First-principles data

According to DFT-r2SCAN, Ca2PtSe in P4/mmm (remark: without LO-TO splitting) has a top zone-centre optical mode of 204 cm-1.
At the PET-OMat-S (machine-learned potential) level, Ba2MnO3 in Immm (remark: without LO-TO splitting) shows a top zone-centre optical mode of 423 cm-1.